First-principles data

## PbMn$_2$Cl$_6$ (lead manganese chloride) (P$\bar{3}$1m, trigonal), (10$\bar{1}$1) surface, 12.4 Å thin film
HSE12s results
calculated energy band gap: 4.36 eV

## intermetallic Sr$_2$Pd$_6$Ga (C2/m, monoclinic)
PET-OMAD-S (machine-learned potential) results
heat of formation: -0.57 eV per atom

## La$_8$Al$_2$Ge (lanthanum aluminum germanide) (C2/m, monoclinic), (001) surface, 20.1 Å thin film
r2SCAN results
E$_{surf}$: 0.86 J/m²

## CaRuIrSi2 (I-4m2), (100) surface, 4.1 Å film
PBEsol results
E$_{surf}$: 2.11 J/m²

## SnPtO$_4$ (tin platinum oxide) (C2/m, monoclinic), nanosheet, 3 ML
optB86b-vdW results
E$_{vac}$ − E$_{VBM}$: 7.42 eV

## intermetallic Ti$_2$Fe$_3$Pt$_4$ (C2/m, monoclinic)
BEEF-vdW results
density of states within about 0.2 eV of the Fermi energy: 0.801 states/eV per atom
DOS spin polarization near E$_F$: -22.72 %
maximum spin magnetic moment on a single atom: 2.628 μ_B

## Al$_5$NP$_3$As (Imm2, orthorhombic)
PET-OMat-S (machine-learned potential) results
remark: without LO-TO splitting
ω$_{max}$(Γ): 516 cm^-1

## HfCoAs (hafnium cobalt arsenide) (Pnma, orthorhombic), neutral hydrogen interstitial defect, supercell of 24 atoms
PBEsol results
density of states within about 0.4 eV of the Fermi energy: 0.477 states/eV per atom

## CuBiSF$_2$ (Cmcm, orthorhombic), (100) surface, 5.8 Å thin film
HSE06 results
E$_{vac}$ − E$_{CBM}$: 3.64 eV

## intermetallic SrCa$_2$Zn$_9$ (C2/m, monoclinic)
rMS-RPBEl results
density of states within about 0.4 eV of the Fermi energy: 0.409 states/eV per atom

## Hf$_2$GaN (hafnium gallium nitride) (P6$_3$/mmc, hexagonal), (10$\bar{1}$0) surface, 11.0 Å thin film
PBEsol results
electron work function: 3.94 eV

## Ba3Nb2TiO9 (P-3m1)
HSE06 results
density of states within about 0.4 eV of the Fermi energy: 0.215 states/eV per atom